DFT results

one bromine atom incorporated substitutionally on the silicon sublattice of tetragonal MoSi₂ at 4.5 Å below the Mo/Si-terminated (110) surface was studied in BEEF-vdW on rescaled rev-vdW-DF2 geometries (remark: the same calculation in rev-vdW-DF2 missed its lab check on pure metals), where its E_sub (Br from HBr(g) − ½H₂(g), Si to Si(s)) equals 4.40 eV.
W(100) with one W atom 1.5 Å below the surface replaced by Ga was studied in rev-vdW-DF2 (remark: this method missed its lab check on pure metals), where its formation energy of substitutional Ga at the W site relative to GaH₃(g) − 3/2 H₂(g) and W(s) equals -0.58 eV and its E_segr from a like site at 4.6 Å depth to this site (negative if exothermic) equals -0.19 eV.
Ru_Si in TiSi₂(111) (C54 phase, Si termination, depth 3.1 Å) (lattice parameters a < b < c) was studied in RPBE on rescaled rev-vdW-DF2 geometries (remark: the same calculation in rev-vdW-DF2 missed its lab check on pure metals; the clean surface is partly reconstructed), where its substitutional energy of Ru at the Si site (μ_Ru and μ_Si from the pure solids) equals 0.56 eV and its E_segr from a like site at 4.4 Å depth to this site (negative if exothermic) equals -0.38 eV.
Within r²SCAN+rVV10 on rescaled rev-vdW-DF2 geometries, a ferromagnetic Ni(100) slab with one Cl-for-Ni substitution 5.2 Å below the surface (remark: the same calculation in rev-vdW-DF2 missed its lab check on pure metals) is found to have a substitution energy with Cl referenced to HCl(g) − ½ H₂(g) and Ni to ferromagnetic bulk Ni of 3.22 eV.